Computed values

We ran PBEsol, Reuss's bound at 300 K on Ga2Al3SiSb4 [C2] and found that its Reuss-averaged bulk modulus at 300 K (PBEsol) is 53.7 GPa. We ran r²SCAN+rVV10 on Cs3Bi2Cl9 [P-3m1] (remark: without LO-TO splitting) and found that its maximum zone-center phonon frequency (no LO-TO splitting) is 291 1/cm. When NaSrBi [P6₃/mmc] is calculated with HSE06, the computed band gap is 0.00 eV. When LiAlTiO₄ [P4₁22] is calculated with HSE06, the computed band gap is 4.72 eV.